First-principles data

Task: estimate the PBEsol (partly with r2SCAN force constants) + T-matrix and Boltzmann transport result for an interstitial Pt atom ($\mathrm{Pt_{i}}$) in 3C-SiC (charge +2, no free-carrier scattering) (remark: the same calculation in r2SCAN missed its lab check on dopants that give free carriers; the defect's scattering is probably a little low; may not be converged in the phonon mesh; from a small supercell, whose images affect the defect strongly).
Answer: critical defect density n$_c$ for a 10% loss of lattice thermal conductivity (LTC) at 300 K 1.5e+18 cm⁻³ and critical defect density n$_c$ for a 50% loss of lattice thermal conductivity (LTC) at 300 K 2.3e+19 cm⁻³